Calculated properties

compound	symmetry	system	method	remark	result
AgAuNi2	Fm-3m, #225	-	LDA	-	magnetic moment 0.06 μ_B/atom
Ba3Nb2O9Sr	P-3m1, #164	(10-10) plane strained biaxially by -3%	SevenNet-0 (machine-learned potential)	-	frequency of the lowest Γ-point optical mode (negative values denote imaginary frequencies) -101.7 cm^-1
Bi4GeMg2Pb	I-4, #82	-	GGA-PBEsol	-	calculated bandgap energy 0.00 eV
CoMnNiPt	Pmmm, #47	(001) plane strained biaxially by +1.5%	r²SCAN	-	magnetic moment 1.73 μ_B/atom
BV	Pnma, #62	-	PBEsol+SOC	-	density of electronic states g(E) within roughly 0.2 eV on either side of the Fermi level 0.271 states/eV per atom
O2Zn	Pa-3, #205	(001) plane strained biaxially by +3%	r²SCAN	-	strain-induced change in total energy 12.63 meV per atom; average in-plane stress (σxx + σyy)/2 (tensile > 0) 6.496 GPa
O8SiSnZn4	I-4, #82	-	r²SCAN	-	enthalpy of formation -1.88 eV per atom
VRuFe4	F-43m	-	GGA-PBEsol	doubtful	elastic stiffness constant C44 144.2 GPa; maximum spin magnetic moment on a single atom 1.322 Bohr magnetons; Poisson's ratio (Voigt–Reuss–Hill average) 0.269; speed of sound (longitudinal, polycrystalline) 6.681 km s⁻¹; transverse elastic wave velocity in the polycrystal 3.756 km s⁻¹; elastic-constant Debye temperature TD 554.1 K